First-principles data

SiO2 on 4H-SiC(1-100), O vacancy (charge 0; 0.3 Å into the amorphous SiO2 from the interface; nearest its centre are Si at 1.4 Å, Si at 1.5 Å and O at 2.5 Å) in a stack by PBEsol on HSE06 geometries (remark: atoms' shifts narrowly missed their lab check; one small model of the interface) => initial-state Si 2p binding-energy shift caused by the defect (one atom 3.4 Å from the defect's centre, the lower in value of 2 sorts there) -0.08 eV, initial-state Si 2p binding-energy shift caused by the defect (one atom 3.4 Å from the defect's centre, the higher in value of 2 sorts there) 0.05 eV, initial-state O 1s binding-energy shift caused by the defect (one atom 3.4 Å from the defect's centre) 0.04 eV, initial-state Si 2p binding-energy shift caused by the defect (one atom 3.5 Å from the defect's centre) 0.02 eV, initial-state Si 2p binding-energy shift caused by the defect (one atom 3.6 Å from the defect's centre) -0.05 eV
Hf0.5Zr0.5O2/SiO2 (IL)/Si(001), interstitial H (charge -1; 7.4 Å into the Si from the Si/SiO2 interface at the channel's lower face; nearest its centre are H at 0.0 Å, Si at 1.7 Å and Si at 2.4 Å) in a stack by PBEsol on HSE06 geometries (remark: atoms' shifts narrowly missed their lab check; one small model of the interface) => initial-state Si 2p binding-energy shift caused by the defect (one atom 1.7 Å from the defect's centre) -0.40 eV, initial-state Si 2p binding-energy shift caused by the defect (one atom 2.4 Å from the defect's centre) -0.31 eV, initial-state Si 2p binding-energy shift caused by the defect (mean over 2 atoms 2.5 Å from the defect's centre) -0.28 eV, initial-state Si 2p binding-energy shift caused by the defect (one atom 2.6 Å from the defect's centre) -0.40 eV, initial-state Si 2p binding-energy shift caused by the defect (mean over 2 atoms 2.7 Å from the defect's centre) -0.34 eV, initial-state Si 2p binding-energy shift caused by the defect (one atom 2.8 Å from the defect's centre) -0.22 eV
SiO2-covered Si(110), Si dangling bond (backed by two O and one Si) with added OH (charge 0; 1.6 Å into the amorphous SiO2 from the interface; nearest its centre are O at 0.5 Å, H at 1.0 Å and Si at 1.3 Å) in a stack by PBEsol on HSE06 geometries (remark: atoms' shifts narrowly missed their lab check; one small model of the interface) => initial-state Si 2p binding-energy shift caused by the defect (one atom 1.3 Å from the defect's centre) 0.23 eV, initial-state O 1s binding-energy shift caused by the defect (one atom 2.2 Å from the defect's centre) 0.00 eV, initial-state O 1s binding-energy shift caused by the defect (one atom 2.5 Å from the defect's centre) 0.05 eV, initial-state Si 2p binding-energy shift caused by the defect (one atom 2.7 Å from the defect's centre) 0.00 eV, initial-state O 1s binding-energy shift caused by the defect (one atom 2.9 Å from the defect's centre, the lower in value of 2 sorts there) -0.04 eV, initial-state O 1s binding-energy shift caused by the defect (one atom 2.9 Å from the defect's centre, the higher in value of 2 sorts there) 0.24 eV